Bernal-stacked bilayer BN in the parallel Ab Bc configuration, site letters run upward, cations lowercase and anions uppercase, external field D/ε0 measured along the upward surface normal, nuclei fixed
functional: DFT (LDA)
remark: not checked against measurements
calculated Eg (E_ext = 2 V/nm): 4.386 eV

antiparallel WS₂-on-MoS₂ heterobilayer with AbA BaB stacking, registry given from bottom to top, anions as capital letters, strained to the same lattice parameter, out-of-plane external E-field D/ε0, upward taken as positive, nuclei clamped
functional: r2SCAN+rVV10
remark: not checked against measurements
calculated Eg (E_ext = 2 V/nm): 1.093 eV